## acetone adsorbed on bare Cu2O(111), molecularly adsorbed at 0.81 per nm²
r2SCAN+rVV10 results
adsorption energy (negative if bound): -1.31 eV